First-principles data

compound  symmetry  system  method  result
trigonal InGaAlP3(11-20) surface  No. 156  d_slab = 5.9 Å  LDA  ionization potential 5.66 eV
rhombohedral AlCu  No. 166  Zn substituting for Al, 1 out of 16  PBEsol  length of lattice vector a 2.742 Å; unit cell dimension c 12.22 Å; average bond length at the dopant site (12 nearest neighbors) 2.658 Å; relative change in mean atomic volume -0.449 %
tetragonal AgBiMo2O8  No. 82  -  rVV10+U  effective mass of electrons 1.65 m_0
monoclinic ordered Sn0.25Ge0.75Te  No. 8  -  PBEsol  harmonic mean of the directional hole effective masses 0.084 m_0